Within PET-OMat-S (machine-learned potential), Co₂Ni₂GeSi₃ (Fmm2, orthorhombic) (remark: doubtful: it relaxed to a cell whose proportions differ from the given one's by over 8%; without LO-TO splitting) is found to have a highest zone-center phonon frequency of 389 cm⁻¹.
BaSrMgPd (R3m) was studied in AM05 (remark: without LO-TO splitting), where its highest zone-center phonon frequency equals 266 cm⁻¹.
Hf₄InC₂As (P-6m2, hexagonal) was studied in GGA-PBEsol (remark: without LO-TO splitting), where its highest zone-center phonon frequency equals 589 cm⁻¹.
Within r²SCAN, ScIrCoGa (F-43m, cubic) (remark: without LO-TO splitting) is found to have a highest zone-center phonon frequency of 293 cm⁻¹.